Calculated properties

1. monoclinic HfO2, Zr dopant on a Hf site, total spin moment of 0 μB in the 0 charge state and 1 μB in the -1 charge state: DD-r²SCAN generalized coordinate change ΔQ, charge states 0/-1 1.79 amu^½ Å, largest atomic displacement between the 0 and -1 charge states 0.18 Å